Calculated properties

| Crystal | Symmetry | System | Theory | Result |
|---|---|---|---|---|
| Na2Mg2SbAs | Pmma | Ge atom occupying a Sb lattice site, 1 in every 4 substituted | DFT (PBEsol) | unit-cell edge length a 6.300 Å; cell parameter along the b axis 6.271 Å; unit-cell parameter c 7.419 Å; average nearest-neighbor distance at the 9-coordinate dopant site 3.003 Å; per-atom volume change ΔV/V0 -1.807 % |
| CaHF | F-43m | Ba atom occupying a Ca lattice site, 1 in every 8 substituted | DFT-LDA | calculated largest spacing between adjacent energy levels near the Fermi level 3.837 eV; calculated electronic gap between occupied and empty levels 3.837 eV |
| Nb3Te4(0001) | P63/m | 5.4 Å thick film | r2SCAN+rVV10 | D(E) averaged from about 0.2 eV below to about 0.2 eV above EF 0.486 states/eV per atom |
| ordered Sn0.5Ge0.5O2 | Cmmm | vanadium atom occupying a Ge lattice site, 1 in every 4 substituted | DFT (PBEsol) | unit-cell edge length a 6.472 Å; cell parameter along the b axis 6.545 Å; unit-cell parameter c 3.068 Å; average nearest-neighbor distance at the 6-coordinate dopant site 1.945 Å; per-atom volume change ΔV/V0 0.486 % |